At the MACE-MPA-0+D3(BJ) (machine-learned potential) level, GaAlBN3 [Cm] shows an E_form of -0.65 eV atom⁻¹. According to MACE-MPA-0 (machine-learned potential), the copper magnesium hafnium selenide Cu2MgHfSe4 [P-3m1] has an E_form of -0.62 eV atom⁻¹. At the PBEsol level, the strontium hafnium tin oxide Sr2HfSnO6 [P4/mmm] shows an E_form of -2.84 eV atom⁻¹. At the PBE level, CuPt-ordered InGaSb2 [R3m] shows an E_form of -0.12 eV atom⁻¹. According to PBE, SnGeSi2O8 [C2] has an E_form of -2.12 eV atom⁻¹. According to PBEsol, TaMoCN [R3m] has an E_form of -0.57 eV atom⁻¹. According to r2SCAN, HfZr2MoN4 [Pmm2] has an E_form of -1.57 eV atom⁻¹. At the SevenNet-0+D3(BJ) (machine-learned potential) level, HfGe2SiO8 [C2/m] shows an E_form of -2.41 eV atom⁻¹. According to PBEsol, the chromium fluoride Cr2F5 [C2/c] has an E_form of -2.40 eV atom⁻¹. According to PBE+U, the lithium strontium cobalt oxide LiSr2Co3O6 [Fmmm] has an E_form of -1.98 eV atom⁻¹. At the LDA level, InAlO3 [Pm-3m] shows an E_form of -2.15 eV atom⁻¹. At the LAK level, the magnesium platinum oxide MgPt3O6 [Cmmm] (remark: doubtful: it includes the strain energy of another functional's geometry) shows an E_form of -1.25 eV atom⁻¹.